First-principles data

Ca3NiCu2Al6 [No. 166] was studied in DFT (r2SCAN), where its avg. Bader charge (Ca) equals 1.30 e, its avg. Bader charge (Ni) equals -1.45 e, its avg. Bader charge (Cu) equals -1.62 e and its avg. Bader charge (Al) equals 0.13 e.

Cs2AgBr7 [No. 139] was studied in r2SCAN+rVV10, where its avg. Bader charge (Cs) equals 0.87 e, its avg. Bader charge (Ag) equals 0.58 e and its avg. Bader charge (Br) equals -0.33 e.

BaAg4Se3 [No. 63] was studied in DFT (r2SCAN), where its avg. Bader charge (Ag) equals 0.25 e, its avg. Bader charge (Ba) equals 1.49 e and its avg. Bader charge (Se) equals -0.83 e.

Pd2Au [No. 139] was studied in DFT (r2SCAN), where its avg. Bader charge (Pd) equals 0.04 e and its avg. Bader charge (Au) equals -0.08 e.

YRu2Si2 [No. 139] was studied in DFT (r2SCAN), where its avg. Bader charge (Y) equals 1.81 e, its avg. Bader charge (Ru) equals -1.15 e and its avg. Bader charge (Si) equals 0.25 e.

NiInHfTe3 [No. 11] was studied in r2SCAN+rVV10, where its avg. Bader charge (Ni) equals -0.06 e, its avg. Bader charge (In) equals 0.61 e, its avg. Bader charge (Hf) equals 1.73 e and its avg. Bader charge (Te) equals -0.76 e.

MoTe2 [No. 187] was studied in r2SCAN+rVV10, where its avg. Bader charge (Mo) equals 0.68 e and its avg. Bader charge (Te) equals -0.34 e.

Within r2SCAN+U, Sr2NiRhO6 [No. 225] is found to have an avg. Bader charge (Sr) of 1.65 e, an avg. Bader charge (Ni) of 1.44 e, an avg. Bader charge (Rh) of 1.98 e and an avg. Bader charge (O) of -1.12 e.

Within DFT (r2SCAN), V2Pt [No. 69] is found to have an avg. Bader charge (V) of 0.55 e and an avg. Bader charge (Pt) of -1.10 e.

TiPd4Pt [No. 65] was studied in DFT (r2SCAN), where its avg. Bader charge (Ti) equals 1.65 e, its avg. Bader charge (Pd) equals -0.24 e and its avg. Bader charge (Pt) equals -0.69 e.

Within r2SCAN+rVV10, C14H14Br2N6O [No. 2] is found to have an avg. Bader charge (C) of 0.31 e, an avg. Bader charge (H) of 0.21 e, an avg. Bader charge (O) of -1.28 e, an avg. Bader charge (N) of -0.99 e and an avg. Bader charge (Br) of -0.07 e.

Within DFT (r2SCAN), Hf [No. 194] is found to have an avg. Bader charge (Hf) of 0.00 e.

Y6SiS4 [Cmcm] was studied in DFT (r2SCAN), where its avg. Bader charge (Y) equals 1.55 e, its avg. Bader charge (Si) equals -2.45 e and its avg. Bader charge (S) equals -1.71 e.

Rh2SnSb [No. 31] was studied in DFT (r2SCAN), where its avg. Bader charge (Rh) equals -0.58 e, its avg. Bader charge (Sn) equals 0.67 e and its avg. Bader charge (Sb) equals 0.48 e.

Rb3KAg2H6 [No. 164] was studied in DFT (r2SCAN), where its avg. Bader charge (Rb) equals 0.80 e, its avg. Bader charge (K) equals 0.79 e, its avg. Bader charge (Ag) equals -0.05 e and its avg. Bader charge (H) equals -0.52 e.

Within r2SCAN+rVV10, RbYZnBr6 [No. 149] is found to have an avg. Bader charge (Rb) of 0.87 e, an avg. Bader charge (Y) of 2.10 e, an avg. Bader charge (Zn) of 1.11 e and an avg. Bader charge (Br) of -0.68 e.